Crystal; Space group; Case; Functional; Remark; Result
chalcopyrite silver gallium diselenide; -; N substitutional on Se, at the defect's most favorable μ limit; r2SCAN with HSE06 band edges; further charges may be stable; "defect formation energy at the valence band maximum (q = +1) 3.94 eV; defect formation energy at the valence band maximum (q = -1) 3.24 eV"
Au2Be; I4/mmm; (101) surface, ending in half a plane of Be over Au; r2SCAN; -; surface formation energy 1.1 J/m²
orthorhombic potassium metatitanate (K2TiO3); Cmcm; Ba substitutional on K, at the defect's most favorable μ limit; r2SCAN with HSE06 band edges; further charges may be stable; formation energy ΔEf with the Fermi level at the center of the bandgap -0.90 eV
(101)-oriented tetragonal La2BiN surface; P4/nmm; top layer La, then N; r2SCAN+rVV10; -; surface formation energy 1.2 J/m²
(114)-oriented tetragonal Mn3Co4Al surface; I4/mmm; top layer Mn3Co4Al, then Mn3Co4Al; r2SCAN; -; surface formation energy 2.4 J/m²
tetragonal NaNdTiO4; P4/nmm; -; r2SCAN with HSE06 band edges; The perfect crystal gains by a distortion that a defect or a carrier set off in another calculation, so it is probably unstable at 0 K, and these numbers are for the undistorted form; p-type pinning level above the valence band edge 1.61 eV
tetragonal V2O(PO4); -; (110) slab, top layer a half-occupied layer of OP, then V2O4; r2SCAN; -; average surface stress (fxx + fyy)/2 (positive in tension) 0.2 N/m
(001)-oriented tetragonal IrGa3 surface; P42/mnm; top layer a half-occupied layer of Ga, then IrGa; r2SCAN; -; E_vac − EF 4.0 eV
MoSi2-type Au2Al; I4/mmm; (110) surface, ending in Au2Al over Au2Al; r2SCAN; -; E_vac − EF 4.8 eV
(10-10)-oriented hexagonal Tb3Mn3Ga2Si surface; P-62m; top layer a half-occupied layer of Tb, then Tb, Ga, Mn, TbMnSi and Mn; r2SCAN; -; E_vac − EF 2.8 eV
(0001)-oriented hexagonal TaZn2 surface; P63/mmc; top layer 3 Zn, then Ta; r2SCAN; -; E_vac − EF 4.7 eV
monoclinic Hg2P3Cl; C2/c; S substitutional on Cl, at the defect's most favorable μ limit; r2SCAN with HSE06 band edges; -; formation energy ΔEf with the Fermi level at the center of the bandgap 0.70 eV